DFT (PBE) predicts that MnF2 [P42/mnm] (on the lattice of NiF2) (remark: doubtful: it relaxed to a cell whose proportions differ from the given one's by over 8%) has a net magnetic moment μ of 0.00 Bohr magnetons per atom.